- V5MnSi2 (P-4m2), neutral vanadium-on-Mn antisite defect, 32-atom simulation cell, with respect to the elemental phases: DFT (PBEsol) formation energy 0.60 eV
- AgRh5Se8 (I-4m2), neutral vacancy on the Rh sublattice (VRh) (4-fold site), 28-atom simulation cell, with respect to the elemental phases: DFT (r2SCAN) formation energy 0.61 eV
- palladinite (palladium oxide), neutral vacancy on the Pd sublattice (VPd), O-rich limit, 32-atom supercell: DFT (r2SCAN) formation energy 0.04 eV
- Ag3In4Sn (P3m1), neutral In-on-Sn antisite defect (InSn), 32-atom simulation cell, with respect to the elemental phases: DFT (r2SCAN) formation energy -0.31 eV